Compound; Symmetry; System; Functional; Remark; Result; experiment
Mg6S4SeTe; Cm, No. 8; -; r2SCAN; -; mean distance from the Mg site to its 4 nearest neighbours 2.533 Å; -
NbPt3S3Se5; P3m1, No. 156; +1.5% [0001] uniaxial strain; GFN1-xTB (tight binding); doubtful: this method may have relaxed the cell to another structure than the given one; volume 17 Å³ per atom; -
GeSeTe; -; sheet, -0.5% biaxial strain in its plane; r2SCAN; -; "mean distance to the nearest neighbour 2.650 Å; height between the outermost atoms 3.269 Å; shortest distance from Te to its first shell of neighbours 2.806 Å; longest distance from Te to its first shell of neighbours 2.806 Å"; -
CsCd4Bi3; P4/mmm; +2.4% uniaxial strain along [110]; r2SCAN; -; computed band gap 0.0 eV; -
CrN2NbW2; P4mm, No. 99; -; MACE-MPA-0 (machine-learned potential); without LO-TO splitting; highest zone-center phonon 547 cm⁻¹; -
B3Bi3InP; Pmm2, No. 25; -; PET-OMAD-S (machine-learned potential); -; volume 21 Å³ per atom; -
C4Ge3Si3; Imm2, No. 44; strained +0.75% in shear between [010] and [100]; GFN1-xTB (tight binding); -; "density of states within about 0.2 eV of the Fermi level 0.130 states/eV per atom; energy relative to the unstrained cell 0.142 meV/atom; shear stress 0.445 GPa"; -
Mo2Ni; I4/mcm, No. 140; +1.6% biaxial (001) strain at constant perpendicular cell length; SOGGA; -; "density of states within about 0.2 eV of the Fermi level 1.082 states/eV per atom; energy relative to the unstrained cell 12.85 meV/atom; mean in-plane stress, positive in tension 9.464 GPa"; -
As3La6PSe2; C2/m, No. 12; -; AM05; doubtful: it includes the strain energy of another functional's geometry; formation energy -1.7 eV per atom; -
CsTaF6 (cesium hexafluorotantalate); R-3m, No. 166; fixed RbTaF6 cell; HSE06; -; "computed smallest direct gap 8.585 eV; median energy of the optical transitions 14.92 eV"; -
NOTi6; R-3, No. 148; -; PBEsol; -; bulk modulus 165 GPa; -
Kr; Fm-3m; -; LDA+SOC; doubtful; hole mass (harmonic mean over directions) 2.436 m_e; -
Cu4Hf2STe5; Cm, No. 8; -; r2SCAN; -; "density 7.361 g/cm³; mean distance to the nearest neighbour 2.538 Å; lattice constant b 4.029 Å; lattice constant c 7.269 Å; β of the conventional cell 98.48 °; mean distance from the Hf site to its 9 nearest neighbours 2.903 Å"; -
Cu2ZrTe3; P21/m; -; HSE06+D3(BJ); -; computed band gap 0.3 eV; -
Sc8Fe3RuPd4; I4/mmm; -0.5% uniaxial strain along [001]; r2SCAN; -; mean transverse strain 0.130 %; -
rock-salt zinc sulfide; Fm-3m, No. 225; -; MACE-MPA-0 (machine-learned potential); -; "shear modulus (Hill average) 46.26 GPa; Young's modulus (Hill average) 117.4 GPa; elastic constant C11 131.4 GPa; elastic constant C12 61.01 GPa; elastic constant C44 55.53 GPa; Poisson's ratio (Hill average) 0.269"; "ZnS (phase not stated): shear modulus 33 GPa (ceramic, 293 K, polycrystal average computed from measured single-crystal data); ZnS (sphalerite, F-43m): Poisson's ratio 0.29 (CVD material); ZnS (zincblende, F-43m): Young's modulus 75 GPa"
CoGaNi2; P4/mmm, No. 123; -; PBEsol+SOC; -; magnetic moment 0.5 μB per atom; -
In2S3 (indium sulfide); R-3c, No. 167; +1.5% [0001] uniaxial strain; HSE06; -; mean transverse strain -0.386 %; -
Bi3Sb2ScTe9; P3m1, No. 156; -; SevenNet-l3i5+D3(BJ) (machine-learned potential); without LO-TO splitting; highest zone-center phonon 217 cm⁻¹; -
Bi2CF2; P-3m1, No. 164; fixed Y2CF2 cell; LDA; -; computed band gap 0.0 eV; -
Cu2O4Sr; I41/a, No. 88; -; r2SCAN; doubtful; hole mass (harmonic mean over directions) 8.973 m_e; -
brookite (titanium dioxide); -; -; r2SCAN; -; electron effective mass 1.35 electron masses; TiO2 (anatase, I41/amd): electron mass 1 m_e (approximate)
Sb4Se3; R-3m, No. 166; +1.5% isotropic strain within the (0001) plane; rev-vdW-DF2; -; "energy relative to the unstrained cell 2.786 meV/atom; mean in-plane stress, positive in tension 1.079 GPa"; -
HfMo4O16Zr; C2/m, No. 12; +2% [100] uniaxial strain; PBEsol; doubtful; electron effective mass 0.90 electron masses; -